First-principles data

r²SCAN predicts that CaGd$_{2}$O$_{4}$ (Pnma) has a density of 7.02 g/cm³, an energy above competing phases of 75 meV/atom and a cohesive energy of 6.57 eV/atom.
r²SCAN+rVV10 gives AsCd$_{2}$Ge$_{2}$P$_{3}$ (C2) a density of 4.89 g/cm³, an energy above competing phases of 3 meV/atom and a cohesive energy of 3.21 eV/atom.